Calculated properties

Q: What does DFT (r2SCAN) give for an Ir atom occupying a Cr lattice site (Ir_Cr) in Cu3Au-type CrPt3 (1 out of 8) (remark: doubtful)?
A: The density of states N(E) averaged over approximately E_F ± 0.4 eV is 1.182 states/eV per atom, the spin polarization around the Fermi energy is 37.45 %, the net spin magnetisation per cell is 20.2 μB and the largest single-site spin moment (m_max) is 3.296 μB.

Q: What does MS-PBEl give for TaNbCrRu (space group P4mm)?
A: The density of states N(E) averaged over approximately E_F ± 0.2 eV is 0.353 states/eV per atom and the avg. Fermi velocity v_F is 4.363 10⁵ m/s.